Computed values

DFT (r2SCAN) predicts that rhombohedral GdY$_2$As$_2$ [R$\bar{3}$m] has a theoretical band gap of 0.00 eV.

HSE06+D3 predicts that tetragonal ordered InSb$_{0.5}$As$_{0.5}$ [I$\bar{4}$2d] has a magnetization M of 0.00 Bohr magnetons per atom.

DFT (r2SCAN) predicts that hexagonal LaNi$_3$Rh$_2$ [P6/mmm] has a magnetization M of 0.49 Bohr magnetons per atom.

PBEsol+DMFT at 600 K, paramagnetic predicts that rhombohedral LiRuO$_3$ [R3c] (double counting: following, kelvin: 600) has a paramagnetic DMFT band gap of 0.0 eV, a correlation-induced mass enhancement calculated with DMFT of 2.0, a Sommerfeld coefficient γ per formula unit from DMFT of 17.3 mJ/(mol K²), a largest persistent on-site moment along one axis in the paramagnetic DMFT solution of 0.9 Bohr magnetons and a largest DMFT instantaneous local moment m$_{inst}$ along the spin quantisation axis of 1.89 Bohr magnetons.

r2SCAN+U gives Fe2ClF5 [C2] a magnetization M of 0.00 Bohr magnetons per atom.

DFT (PBE) predicts that rhombohedral PrInTe$_2$ [R$\bar{3}$m] has a calculated density of 5.80 g/cm³, an energy relative to the most stable decomposition products of 8 meV atom⁻¹ and a density of states at the Fermi energy of 0.01 per eV per atom.

r2SCAN+U gives trigonal Na$_2$MnTeO$_6$ [P$\bar{3}$1c] a magnetization M of 0.00 Bohr magnetons per atom.

DFT (r2SCAN) gives Cs3Ag2O4 [Cmcm] a calculated density of 5.48 g/cm³, an energy relative to the most stable decomposition products of -4 meV atom⁻¹ and a cohesion energy of 3.02 eV/atom.